Calculated properties

Formula  Case  Method  Remark  Mean nearest-neighbor distance of Ta [Å]  Displacement of Ta from the lattice site [Å]  Magnetic moment per dopant [μB]  Mean nearest-neighbor distance of the replaced atom in the undoped host [Å]  Mean linear lattice strain if the cell were freed [%]  Lattice strain along c if the cell were freed [%]
HfS₂:Ta (space group P-3m1) with Ta substituting 4.17% of Hf, [Ta_Hf] = 6.2×10²⁰ cm⁻³  bulk layered crystal, periodic array of neutral dopants, at the undoped r2SCAN+rVV10 lattice, site symmetry -3m  r2SCAN+rVV10  not checked against measurements; another form is close in energy, and other methods may prefer it  2.485  0.00  0.93  2.539  -0.184  0.016